Calculated properties

1. B-tantalum pentoxide, Zn_Ta center, 1 in 12: r2SCAN+D3(BJ) substitution energy 11.7 eV